[rev-vdW-DF2 with spin-orbit coupling] 6-layer WS₂ stacked AbA BcB AbA BcB CaC AbA from bottom to top, sites labeled bottom to top, uppercase for anions and lowercase for cations (remark: not checked against measurements): projected weight of the highest-energy valence band state on layer 6 from the bottom = 15 %, conduction band edge at a fraction 0.53 of the path from Γ to K with respect to the vacuum level above the slab = -4.543 eV, wavefunction weight on layer 1 from the bottom at the conduction band edge Ec = 11 %, wavefunction weight on layer 2 from the bottom at the conduction band edge Ec = 21 %, wavefunction weight on layer 3 from the bottom at the conduction band edge Ec = 39 %, wavefunction weight on layer 4 from the bottom at the conduction band edge Ec = 21 %
[rev-vdW-DF2 with spin-orbit coupling] 6-layer WSe₂ slab with layer sequence AbA, CaC, BcB, CaC, AbA, BcB, listed from the bottom, sites labeled bottom to top, uppercase for anions and lowercase for cations (remark: not checked against measurements): projected weight of the highest-energy valence band state on layer 6 from the bottom = 99 %, conduction band edge at a fraction 0.56 of the path from Γ to K with respect to the vacuum level above the slab = -4.251 eV, wavefunction weight on layer 1 from the bottom at the conduction band edge Ec = 5 %, wavefunction weight on layer 2 from the bottom at the conduction band edge Ec = 21 %, wavefunction weight on layer 3 from the bottom at the conduction band edge Ec = 40 %, wavefunction weight on layer 4 from the bottom at the conduction band edge Ec = 24 %